Calculated properties

In the lab, BaTiO3 (Pm-3m) shows a band gap of 3.41 eV (thermal gap from high-temperature equilibrium conductivity (above 600 C), conductivity minimum vs PO2). At the PBE0 level, cubic BaTiO$_3$ (input space group Pmmm, No. 47) shows a calculated direct gap E$_g$,dir of 3.964 eV.
According to HSE06, HgZnSe$_2$ (space group P3m1, trigonal) (4.5 GPa) has a calculated direct gap E$_g$,dir of 0.722 eV.